Calculated properties

At the PET-OMat-S+D3(BJ) (machine-learned potential) level, orthorhombic SnCl3Br in Pmn2_1 (at 1.5 GPa) shows a softest optical mode frequency at q = 0 (negative if unstable) of 37.05 cm⁻¹.

At the DFT-r2SCAN level, hexagonal Na2AuCuTe2 in P-6m2 shows a cell volume per atom of 25.4 Å³ per atom.

According to DFT-PBEsol, tetragonal AgCu2AsTe4 in I-42m (-1.6% biaxial strain in the (001) plane) has a theoretical VBM–CBM gap of 0.00 eV.

According to DFT-r2SCAN, SrPdSb in Cmcm has a unit cell dimension a of 4.534 Å, a b of 7.823 Å, a c of 9.290 Å, a ρ of 6.366 g/cm3, an average nearest-neighbor distance of 2.904 Å and a mean nearest-neighbour (NN) distance of antimony for a coordination number of 3 of 2.613 Å.